crystal, symmetry, system, method, formation energy [eV]
tetragonal Ag2 Be1 Si1 Te4, "I-4, No. 82", "neutral silver vacancy (V_Ag), Ag-rich chemical potentials", r2SCAN, 0.47
tetragonal O10 Sr4 V3, "I4/mmm, No. 139", "neutral oxygen vacancy (Vac_O), O-rich chemical potentials", r2SCAN, 4.23
monoclinic Lu1 N3 Zr2, "C2/m, No. 12", "neutral nitrogen vacancy (V_N), N-rich chemical potentials", r2SCAN, 4.05
monoclinic Co3 Fe8 O16 Zn1, "Cm, No. 8", "neutral oxygen vacancy (V_O), O-rich chemical potentials", r2SCAN+U, 3.94
monoclinic Co4 Ga1 Y4, "C2/m, No. 12", "neutral yttrium vacancy (V_Y), Y-rich chemical potentials", r2SCAN, 2.59
orthorhombic As2 Ba2 Cd1, "Cmc21, No. 36", "neutral cadmium vacancy (V_Cd), Cd-rich chemical potentials", r2SCAN+rVV10, 2.20
rhombohedral Ba2 Hf7 O16, "R-3, No. 148", "neutral oxygen vacancy (V_O), O-rich chemical potentials", r2SCAN, 6.60
trigonal As6 Bi1 K3 Se12, "P-3, No. 147", "neutral selenium vacancy (V_Se), Se-rich chemical potentials", r2SCAN, 1.25